Calculations on monoclinic As1 Ga2 P1 in Cm with GW (G0W0@PBE) yield a calculated smallest direct gap of 1.921 eV. Experiment gives GaP0.5As0.5 (alloy, F-43m) a smallest direct gap of 2.04 eV (polycrystal, 1e+17 carriers per cm³, 300 K, electroreflectance).